Calculated properties

CdHgS₂ (space group P4̄m2, tetragonal), (1 0 0) face, 10.4 Å thin film | HISS | calculated band-gap energy: 2.2 eV
RbKCaH4 (space group I4mm), (100) surface, 4.4 Å film | HSE12s | calculated band-gap energy: 4.1 eV